Computed values

crystal & system & theory & near-Fermi-level density of states (DOS, window half-width ≈ 0.2 eV) [states/eV per atom] & average electron speed at the Fermi level [10⁵ m/s] & ΔE vs. the undeformed cell [meV atom⁻¹] & uniaxial stress σ (positive in tension) [GPa] \\
\hline
L12 NbRu$_{3}$ & uniaxial strain ∥ [001]: +2% & r2SCAN & 1.055 & 5.027 & 3.982 & 4.681 \\